Computed values

| Formula | Space group | Case | Method | Remark | Sole stable charge state [e] |
|---|---|---|---|---|---|
| tetragonal barium titanate | - | cerium at the titanium position | r²SCAN with HSE06 band edges | the perfect host is probably unstable at 0 K; not checked against measurements | 0.00 |
| ordered Ga0.25Al0.75P | #215 | erbium at the gallium position, an ordered alloy | DD-RSH-CAM | - | 0.00 |
| ordered AlSb0.5As0.5 | #115 | nitrogen at the arsenic position, an ordered alloy | HSE | - | 0.00 |
| rhombohedral Bi2Se3 | R-3m | Ga on Bi's site | HSE | a further charge may be stable; this method missed its lab check | 0.00 |
| zinc-blende ZnTe | - | potassium in an interstitial position | r²SCAN+rVV10 with HSE06 band edges | the carriers may be the host's own; a lower state may be missing; a further charge may be stable | 1 |
| ordered AlSb0.75As0.25 | #215 | gallium at the aluminum position, an ordered alloy | r²SCAN+rVV10 with HSE06 band edges | - | 0.00 |
| Ge4Se3S | P-1 | interstitial Na, an ordered alloy | DD-RSH-CAM | the carriers may be the host's own; a lower state may be missing; a further charge may be stable; this method missed its lab check | 1 |
| BiSbTe3 | #10 | tungsten at the antimony position, an ordered alloy | DD-RSH-CAM | a further charge may be stable; this method missed its lab check | 0.00 |
| cubic gallium phosphide | - | erbium at the gallium position | DD-RSH-CAM | a further charge may be stable | 0.00 |